Calculations on Rh3Mn2In (P4/mmm) (+0.8% strain applied along the [001] axis) with BLYP yield a net magnetic moment of 1.4 μB per atom.
With DFT (PBEsol), we obtain for MoBaAsO6 (P-31c) a net magnetic moment of 0.0 μB per atom.
With r2SCAN meta-GGA, we obtain for Ga4Rh2Mn (P4/mmm) a net magnetic moment of 0.0 μB per atom.
With r2SCAN meta-GGA, we obtain for CuCoTi (I4mm) (+1.6% (001) biaxial strain) a net magnetic moment of 0.2 μB per atom.
Calculations on Zn2Cu4MnMg (P4/mmm) with DFT (PBEsol) yield a net magnetic moment of 0.0 μB per atom.
With r2SCAN meta-GGA, we obtain for Mn2AgSnTe4 (I-42m) (on the lattice of Mn2AgSnSe4) (remark: doubtful) a net magnetic moment of 0.0 μB per atom.
Calculations on Co3N (tricobalt nitride) (P6322) with DFT (PBEsol) yield a net magnetic moment of 0.6 μB per atom.
With DFT (PBEsol), we obtain for AlCoRhMn (F-43m) a net magnetic moment of 1.0 μB per atom.
Calculations on SnFeLaBaO6 (Pc) (AFM stacking of FM (001) layers) with DFT (PBEsol) yield a net magnetic moment of 0.0 μB per atom.
Calculations on MnFe5GeGa (Amm2) (+1.5% uniaxial strain along [010]) with HSE06 hybrid DFT yield a net magnetic moment of 2.3 μB per atom.
Calculations on W2V2STe7 (P3m1) with DFT-LDA yield a net magnetic moment of 0.1 μB per atom.
Calculations on Ba2FeTaO6 (barium iron tantalate) (P4/mmm) (+0.8% (001) biaxial strain) with r2SCAN+rVV10 (remark: not the ground state) yield a net magnetic moment of 0.5 μB per atom.
With BLYP, we obtain for TiIn2KCl6 (R3) a net magnetic moment of 0.1 μB per atom.
With r2SCAN meta-GGA, we obtain for Al5AgNi2Co2 (P2/m) (constrained to the Co2Ni2CuAl5 lattice) a net magnetic moment of 0.1 μB per atom.
With PBEsol+SOC, we obtain for VBiH6 (R-3) a net magnetic moment of 0.3 μB per atom.
Calculations on Pt3Co7Fe2 (Cm) with vdW-DF2 yield a net magnetic moment of 1.5 μB per atom.
Calculations on FeLiCs2Cl6 (Fm-3m) with optPBE-vdW (remark: not the ground state) yield a net magnetic moment of 0.5 μB per atom.
With PBEsol+SOC, we obtain for RhIrMnTa (I-4m2) a net magnetic moment of 0.0 μB per atom.
Calculations on Fe6GeO8 (Fm-3m) (at p = 6 GPa) with DFT-LDA yield a net magnetic moment of 0.8 μB per atom.
With BEEF-vdW, we obtain for TiCuAgF8 (P3m1) (at 8 GPa) (remark: doubtful) a net magnetic moment of 0.0 μB per atom.
Calculations on NiCo4Fe (P6/mmm) with rVV10 yield a net magnetic moment of 1.6 μB per atom.
Calculations on SrOsFeO6 (P-31m) with mBEEF (remark: not the ground state) yield a net magnetic moment of 0.3 μB per atom.
With PBEsol+SOC, we obtain for ZnNi2Pd (P4/mmm) a net magnetic moment of 0.3 μB per atom.
With HSE06 hybrid DFT, we obtain for LaMnSiN (P4/nmm) (-3.6% uniaxial strain along [001]) a net magnetic moment of 0.7 μB per atom.